Computed values

## Si$_{28}$B$_{24}$N$_{54}$C$_{8}$H$_{10}$ model of amorphous SiBCN with 8 at.% hydrogen, reaction Si-C + NH3 → Si-NH2 + H-C of one molecule with one Si-C bond, at one 1.77 Å bond picked for a low transition state and for a low product, with the attacked Si bonded to 2 N and 1 C, and the leaving C to 1 B and 2 Si at angles of 110° and 117° to the bond
transition-state theory on r2SCAN+rVV10 results
remark: not checked against measurements; the glass is a bond-switching model; this glass's gap and easiest reactions may be those of defects; the attacked bond doesn't fully break; no tunnelling or back reaction
log10 of the rate constant in s⁻¹ (once the molecule is beside the bond, 400 °C): 3.7
log10 of the rate per bond in s⁻¹ (in equilibrium with the gas at 1 bar, 400 °C): 3.7
log10 of the rate constant in s⁻¹ (once the molecule is beside the bond, 900 °C): 7.9
log10 of the rate per bond in s⁻¹ (in equilibrium with the gas at 1 bar, 900 °C): 6.7

## gas-phase dissociative electron attachment e⁻ + ZrCl4(OMe2) → ZrCl3(OMe2) + Cl⁻
r2SCAN-D4//ωB97X-D3(BJ) results
remark: not checked against measurements
thermochemical threshold energy at 0 K: 1.20 eV

## tantalum monovacancy on the mixed silicon–tantalum termination of CuAl$_{2}$-type Ta$_{2}$Si(101), without reconstruction, thermodynamically most stable termination
RPBE results
remark: not checked against measurements; uses lower magnetic states in which it wasn't relaxed; this ideal face wouldn't be stable in equilibrium
effective formation energy (against the bulk, stoichiometric crystal at 300 °C): 0.07 eV

## Ga-La co-doped wurtzite AlN with 16.7% Ga and 16.7% La on the cation sites, σ = 0, monodomain, single SQS configuration, Al$_{32}$Ga$_{8}$La$_{8}$N$_{48}$
r2SCAN+rVV10 results
remark: not checked against measurements
elastic constant C11: 279 GPa
elastic constant C12: 126 GPa
elastic constant C13: 101 GPa
elastic constant C33: 309 GPa
elastic constant C44: 77 GPa

## reaction CH$_{2}$CHCHCH$_{2}$O* + O* → CH$_{2}$CHCHCHO* + OH* on the Ru(0001) surface
RPBE//rev-vdW-DF2 results
activation barrier from the separately adsorbed reactants: 1.68 eV

## bilayer of PtSSe (S-Pt-Se from the bottom) on H-MoTe2 in AbA BcA stacking, stacking listed bottom to top, anions in uppercase, layers strained to a common in-plane lattice constant
rev-vdW-DF2 results
remark: not checked against measurements
valence band maximum relative to the vacuum above: -4.903 eV
conduction band minimum relative to the vacuum above: -4.331 eV

## bare Cu(111), reaction Ru(chd)(CO)3 → Ru(chd)(CO)2* + CO* (Ru(chd)(CO)3 = tricarbonyl(1,3-cyclohexadiene)ruthenium), 0.88 nm² cell, gas at 10 Pa
transition-state theory on optB88-vdW//r2SCAN+rVV10 results
remark: r2SCAN+rVV10 missed its lab check on sticking probabilities; a lower, reacted state exists; with estimated vibrations
Arrhenius activation energy of the reaction from the adsorbed state (250 °C): 0.18 eV
log10 of the rate constant of the reaction from the adsorbed state in s⁻¹ (250 °C): 11.2
log10 of the reverse rate constant in s⁻¹ (250 °C): 3.8
log10 of the forward rate per site in s⁻¹, ignoring the reverse reaction (250 °C): 2.8

## a-InGaZnO$_{4}$ model prepared by cooling at 270 K/ps, O atom (bonded to 1 Ga and 2 Zn; to 1 In, 1 Ga and 1 Zn without the defect; 3.23 Å from the defect) at an O vacancy holding one H (charge -1; as H on metal; the missing O was bonded to 2 In and 2 Zn; nearest metals Zn at 1.7 Å, Zn at 1.9 Å, In at 2.7 Å, In at 2.7 Å and Ga at 3.2 Å)
LAK on r2SCAN geometries results
remark: such values missed their lab check; a learned potential made the glass; metals trap two of the electrons, and in HSE06 such forms are almost never as stable as charge +1; includes a lasting rearrangement of the glass
quadrupole coupling C_Q of ¹⁷O: 4.06 MHz

## (10$\bar{1}$0) surface of AlN with one NH$_{2}$ group bound to each outermost aluminum atom and one hydrogen atom to each outermost nitrogen atom, C atom (in C3H9AlNO; bonded to H, O and 2 C) of the adsorbed product of the step N-AlMe(OiPr)* + NH3 → N-Al(NH2)(OiPr)* + CH4 (earlier: AlMe2(OiPr) monomer binds at N-H and loses Me as CH4), surface coverage 1.08 nm⁻²
r2SCAN on r2SCAN+rVV10 geometries results
remark: the product may have lower forms
Bader charge of C (ground state): 0.60 e
Bader charge of C (with the core hole, counting its charge): -0.53 e
adsorbate's gain of Bader electrons with the core hole (which overstates the charge transfer): 0.11

## pristine amorphous HfO$_{2}$, reaction SiMe3(NMe2) → SiMe3* + NMe2* (SiMe3(NMe2) = (dimethylamino)trimethylsilane), 1.19 nm² surface unit cell
rev-vdW-DF2//r2SCAN+rVV10 results
remark: not checked against measurements; one patch of a glass that a learned potential made
reaction energy (from the separated reactants to the adsorbed products, with the surface annealed): -2.24 eV

## Na$_{2}$Si$_{2}$O$_{5}$ in the amorphous state, reaction Na-O + H2O → Na-OH + H-O of one molecule with one Na-O bond, at a representative 2.2 Å Na–O bond, with the attacked Na coordinated by 6 O, and the leaving O by 1 Si and 3 Na at 93°, 103° and 124° to that bond
rev-vdW-DF2 on r2SCAN+rVV10 geometries results
remark: barely checked against measurements; a learned potential made the glass; other bonds change too; probably about 0.2 eV too low, to judge by coupled cluster on molecules; the search is unsure in glasses with a metal; includes the molecule's move from another atom, where it may react more easily; the attacked bond doesn't fully break
activation barrier (from the molecule's lowest state beside the bond): 1.26 eV

## amorphous Si$_{3}$N$_{4}$ surface with 4.3 NH$_{2}$ nm⁻² and 4.3 NH nm⁻², reaction [C5H7O2]* + Hf(NEtMe)4 → NEtMe* + [C5H7O2]Hf(NEtMe)3 (Hf(NEtMe)4 = tetrakis(ethylmethylamido)hafnium) at a full inhibitor layer of acetylacetone (enol) (bound by Hacac + NH2* → C5H7O2* + NH3; 3.4 per nm²), 1.16 nm² surface unit cell
rev-vdW-DF2//r2SCAN+rVV10 results
remark: not checked against measurements; from a constrained structure, not a true saddle; its edge-sharing tetrahedra may be unusually reactive; one patch of a glass that a learned potential made; other bonds change too; the slab has a lower form
transition-state energy (relative to the separated reactants): 5.20 eV
activation barrier (from the adsorbed state): 5.92 eV

## amorphous In-Ga-Zn-O (In:Ga:Zn = 1:3:2), Zn atom (with a share of the trapped electrons; neighbours O at 1.96, 2.00 and 2.04 Å; nearest metal Ga at 2.46 Å; 1.52 Å from the defect) at an O vacancy (charge 0; the missing O was bonded to 1 In, 1 Ga and 2 Zn; nearest metals Ga at 1.5 Å, Zn at 1.5 Å, Zn at 2.3 Å, In at 2.7 Å and Ga at 3.4 Å)
LAK on r2SCAN geometries results
remark: such values missed their lab check; a learned potential made the glass; the sign means little, as η is near 1
quadrupole coupling C_Q of ⁶⁷Zn: -13.3 MHz
field-gradient asymmetry η: 0.94

## amorphous SiO2 with 4.1 Si-CH3 per nm², C atom (in a molecule with no bond to the surface; bonded to 2 H and 2 C) of intact adsorbed Si(nPr)(OMe)3, coverage 0.69 per nm²
HSE06 ΔSCF on r2SCAN+rVV10 geometries results
remark: its lab check passed, but had no case like this; one small patch, and a learned potential made the glass
core-level C 1s binding energy (from the vacuum level of the adsorbate-free surface, calibrated to one measured line): 289.61 eV

## dissociative ionization of gaseous SiI$_{4}$ into SiI$_{3}$ + I⁺ + 2 e⁻ by electron impact
PBE0-D3(BJ)//ωB97X-D3(BJ) results
remark: not checked against measurements
thermochemical threshold energy at 0 K: 13.14 eV

## amorphous In-Ga-Zn-O (In:Ga:Zn = 3:1:1), O atom (bonded to 1 In and 2 Zn; to 2 In and 2 Zn without the defect; 2.84 Å from the defect) at an O vacancy holding one H (charge +1; as H on metal; the missing O was bonded to 1 In and 3 Zn; nearest metals Zn at 2.0 Å, Zn at 2.1 Å, Zn at 2.4 Å, In at 2.5 Å and In at 3.0 Å)
HSE06 on r2SCAN geometries results
remark: such values missed their lab check; a learned potential made the glass; the sign means little, as η is near 1
quadrupole coupling C_Q of ¹⁷O: -2.97 MHz